DFT results

According to r2SCAN meta-GGA, Ca4HgSe5 (R3m, #160) has a shear modulus G of 6 GPa and a Young modulus of 17 GPa.

According to rev-vdW-DF2, FeTa3S6 (P6322, #182) has a net magnetization of 0.00 μ_B/atom.

According to r²SCAN+U, Gd2Ni2O5 (Ima2, #46) has a crystallographic density D_x of 7.59 g/cc and an energy above the lowest-energy combination of other phases of 152 meV atom⁻¹.

According to r2SCAN meta-GGA, NaZn2GaSe4 (I-42m) has a formation energy per atom of -0.89 eV/atom.

According to r²SCAN, from the optical spectrum, CuRuO4 (Cmmm) has a conduction-electron plasma energy of 3.32 eV.

According to HSE06, on the structure from r²SCAN, Cd3Ru2O9 (P-1, #2) has an electronic contribution to the relative permittivity at the HSE06 level of 5.72.

According to Boltzmann equation in r²SCAN+U, Gd3CuO6 (P-1, #2) (temperature: 300) has a mean fractional linewidth ⟨Γ/ω⟩ at T = 300 K from the r2SCAN+U phonon Boltzmann equation of 2.55 % and a relative contribution of phonon coherences to the lattice thermal conductivity at 300 K (BTE, r2SCAN+U) of 12.73 %.

According to r²SCAN+DMFT at 600 K with no U on the anions, paramagnetic, at long wavelengths, orthorhombic CrVO4 has a zero-frequency electronic refractive index n(0) within DMFT of 2.346.

According to HSE06 hybrid DFT, CeMg(PO4)2 (I-4m2, #119) has a calculated smallest valence-to-conduction band separation at the same k-point of 3.46 eV and a bandgap calculated with spin–orbit coupling (SOC) of 3.28 eV.

According to r2SCAN meta-GGA, Sc2GaAs (Cmcm) has a crystallographic density D_x of 4.78 g/cc, an energy above the lowest-energy combination of other phases of 8 meV atom⁻¹, an atomization energy per atom of 4.57 eV/atom and a DOS at the Fermi level of 0.43 per eV per atom.

At the r²SCAN+rVV10 level, Cs2W3O9(TeO3) (P63, #173) shows a bulk modulus B_0 of 64 GPa.

According to r2SCAN meta-GGA, Hf2Ti2C3 (C2/m, #12) has a V/N of 13.1 Å³/atom.

According to r2SCAN meta-GGA, ThHg6 (P4/mmm, #123) has a net magnetization of 0.00 μ_B/atom.

At the r2SCAN meta-GGA level, Ni2ZnSi2 (P-3m1, #164) shows a net magnetization of 0.00 μ_B/atom.

At the r²SCAN+U level, Li2Fe3F8 (P4332, #212) shows a shear modulus G of 20 GPa and a Young modulus of 53 GPa.

According to r²SCAN+rVV10, TlIn5S8 (Cm) has a net magnetization of 0.00 μ_B/atom.